First-principles data

bare (0001)-oriented cobalt surface, surface Co atom (bonded to 9 Co, and to O of the adsorbate; 0.1 Å above the adsorbate-free surface's top heavy atom; one of 2 alike) beside intact adsorbed acetone, coverage 1.19 per nm²; PBEsol ΔSCF on r2SCAN+rVV10 geometries (remark: about the mean of a spin-split line); XPS chemical shift of Co 2p3/2 from the substrate component: -0.15 eV